Calculated properties

[linear response in PBEsol] RbZn2Sb2 [I4/mmm]: dimensionless e-ph coupling constant = 0.39